First-principles data

r2SCAN predicts that the (100) Ga₄CuCa surface (space group Cmcm) has a vacuum work function of 4.04 eV.
r2SCAN predicts that InSc₂Te (space group R-3m) has a r.m.s. velocity on the Fermi surface of 4.61 10⁵ m/s, an a-axis plasma frequency of 3.45 eV, an unscreened plasma frequency along b of 3.45 eV and a plasma energy along the c direction of 2.58 eV.
r2SCAN predicts that Bi₂MnZr₆ (space group P-62m) has a shear modulus μ of 51 GPa and an E of 132 GPa.
r²SCAN+rVV10 gives In₄As₃Te (space group I-42m) an E_form of -0.27 eV atom⁻¹.
r²SCAN+rVV10 gives RbReO4 (space group I41/a) a cell volume per atom of 18.1 Å3/atom.
Boltzmann equation in r²SCAN gives orthorhombic ZnSnN2 (space group Pna21) an off-diagonal fraction κ_OD/κ_L at 300 K (BTE, r2SCAN) of 0.48 %, a r2SCAN Boltzmann-transport lattice thermal conductivity anisotropy (highest/lowest direction) at 300 K of 1.05, a 300 K lattice thermal conductivity (LTC) in the lowest-κ direction from r2SCAN Boltzmann transport calculations of 43.50 W/(m·K), a mean fractional phonon linewidth at T = 300 K from r²SCAN Boltzmann transport calculations of 0.41 % and a mean κ_lat at T = 300 K obtained by solving the phonon Boltzmann equation with r2SCAN force constants of 44.24 W/(m·K).
r²SCAN+rVV10 gives Ga₂NiNd (space group Cmmm) (remark: 4f moments left out) a net spin moment of 0.00 μB per atom.
r2SCAN gives Hg₂Sr₃ (space group P4/mbm) a bulk modulus K of 26 GPa.